First-principles data

Zn$_3$Au$_4$Hf (space group Cmmm) | DFT-r2SCAN | N(E) within ~0.4 eV of E$_F$ 0.375 states/eV per atom
Ti2CrIr intermetallic (space group P4/mmm), Pt_Ir center, substitution level 1/8 | DFT-r2SCAN (remark: doubtful: the cells may be in different spin or electronic states, so their differences needn't come from the stated change) | lattice parameter a 4.367 angstrom | c lattice constant 3.037 angstrom | average bond length at the dopant site (8 nearest neighbors) 2.684 angstrom | relative variation of the volume per atom 1.847 %
(001)-oriented AlW$_4$Se$_8$ surface (space group F$\bar{4}$3m), 10.1 Å film | DFT-r2SCAN | computed band-gap energy 0.00 eV
Chevrel-phase Mo$_3$Se$_4$, substitutional iodine on the selenium site (I$_{Se}$) (3-fold site), 1 in 16 | DFT-PBEsol | substitution energy -0.07 eV
SbBO3 (space group P-1), sheet, 1 layer | r2SCAN+D3(BJ) | E$_{vac}$ − E$_{CBM}$ 2.34 eV
SrS2O6, sheet | WC | E$_{vac}$ − E$_{CBM}$ 1.99 eV
WN (space group P63mc), V substituting for W (site 2 of 2), 1 in 16 | PET-OMAD-S (machine-learned potential) | substitution energy -1.93 eV
chalcopyrite copper aluminum disulfide, substitutional lithium on the copper site (Li$_{Cu}$), 1 in 10 | DFT-PBEsol | computed max. energy gap near E$_F$ 1.838 eV | computed gap between the highest occupied and lowest unoccupied levels 1.838 eV; vs experimental value: undoped CuAlS2 (chalcopyrite, I-42d): band gap 3.49 eV
TiCr2 (space group Fd-3m), Lu substituting for Ti, 1 in 8 | DFT-r2SCAN | lattice parameter a 6.871 angstrom | average bond length at the dopant site (16 nearest neighbors) 2.915 angstrom | relative variation of the volume per atom 2.153 %
VGeO4 (space group I41md), (110) surface, 6.6 Å film | DFT-HSE06 | computed band-gap energy 2.46 eV
β-aluminum titanate (space group Cmcm), substitutional selenium on the oxygen site (Se$_{O}$) (next to 2 Al and 1 Ti), 1 in 30 | r2SCAN+rVV10 (remark: doubtful: the cell isn't fully relaxed) | substitution energy 6.00 eV
Ni$_2$VSi$_3$ (space group R3m), substitutional arsenic on the silicon site (As$_{Si}$) (site 2 of 3), 1 in 12 | DFT-r2SCAN | lattice parameter a 3.782 angstrom | c lattice constant 19.45 angstrom | average bond length at the dopant site (4 nearest neighbors) 2.372 angstrom | relative variation of the volume per atom 1.537 %
Ca3Pt4Ga2 (space group C2/m), (010) surface, 8.5 Å film | TM | work function φ 3.74 eV
CoRuMnSi (space group F$\bar{4}$3m) | PBEsol+DMFT | largest local d moment surviving at long times in the paramagnet 3.336 μB | largest instantaneous d-electron local moment 3.538 μB
Si3CSn2 (space group Cm), neutral Si vacancy (site 3 of 3), 36-atom cell | MS2 | N(E) within ~0.4 eV of E$_F$ 0.193 states/eV per atom
POF (space group P2$_1$), substitutional arsenic on the phosphorus site (As$_{P}$), 1 in 12 | HSE06+D3(BJ) | computed max. energy gap near E$_F$ 5.140 eV | computed gap between the highest occupied and lowest unoccupied levels 5.140 eV